gaseous ZnCl(OH); PBE0-D3(BJ); molecular dipole moment: 1.59 D; energy of the highest-lying occupied molecular orbital: -8.69 eV; computed H-L gap: 7.23 eV; ZPVE: 36.7 kJ mol⁻¹; S° at T = 298 K: 288 J/(mol K); harmonic wavenumber of the strongest infrared band: 717 cm^-1
gaseous SiHCl2I; ωB97X-D3(BJ); electric dipole moment: 0.76 D